{"compound": "trigonal platinum dibismuthide", "space_group": "P31m, #157", "system": "-1.5% equibiaxial strain in (0001)", "method": "r²SCAN", "perpendicular strain ε⊥ along the (0001) normal [%]": 2.136}
{"compound": "Sn3Al2Cd3C2", "space_group": "P-6m2, #187", "system": "at 3 GPa", "method": "r²SCAN", "mean density of states in a window of roughly ±0.2 eV centred on EF [states/eV per atom]": 0.398}
{"compound": "fluorite-type cobalt disilicide", "space_group": "Fm-3m, #225", "system": "+2.4% (001) biaxial strain, out-of-plane dimension fixed", "method": "WC", "mean density of states in a window of roughly ±0.2 eV centred on EF [states/eV per atom]": 0.375, "mean Fermi velocity ⟨vF⟩ [10⁵ m/s]": 6.996}
{"compound": "Pb4AuPd", "space_group": "I422, #97", "system": "-2.4% equibiaxial strain in (001)", "method": "EAM (force field)", "remark": "doubtful: it relaxed to a cell whose proportions differ from the given one's by over 8%", "average volume per atom [Å³/atom]": 25.3}
{"compound": "PbVO2Se", "space_group": "P4/mmm", "method": "GGA-PBE", "average volume per atom [Å³/atom]": 16.2}
{"compound": "SnGe2Se3", "space_group": "Cm", "system": "+1.6% biaxial strain in the (001) plane", "method": "GGA-PBE", "distance from Se to its farthest first-shell neighbor [Å]": 3.200, "perpendicular strain ε⊥ along the (001) normal [%]": -1.620}
{"compound": "zinc metasilicate (ZnSiO3)", "space_group": "Imm2, #44", "system": "+1% equibiaxial strain in (010)", "observed": "unstrained ZnSiO3 (ilmenite, R-3): density = 5.253 g/cm³ (X-ray density, powder X-ray diffraction)", "method": "GGA-PBEsol", "a-axis length [Å]": 2.779, "b lattice parameter [Å]": 10.79, "unit cell dimension c [Å]": 5.926, "ρ_calc [g/cc]": 5.287, "average nearest-neighbour interatomic distance [Å]": 1.841, "shortest O–X distance (X in the first shell) [Å]": 1.792}
{"compound": "Ru3Fe3S8", "space_group": "R-3m", "method": "GGA-PBE", "ΔEf [eV/atom]": -0.30}